Computed values

Si(111) surface with each topmost Si atom capped by a single CH3, etch step (*Si)3Si(CH3) + H2O(g) + H2O(g) → (*Si)3Si(OH) + CH4(g) + H2O(g) (H2O replacing CH3, with a second H2O as the proton's relay), supercell cross-section 1.15 nm² by r2SCAN+rVV10 => vibrational zero-point correction to ΔE‡ with respect to the pre-reaction adsorption complex -0.07 eV, ZPE correction to the transition-state energy relative to the separated reactants 0.05 eV, change in zero-point energy on co-adsorption of the two molecules before they react 0.12 eV, zero-point energy correction to the reaction energy from separated reactants to separated products 0.00 eV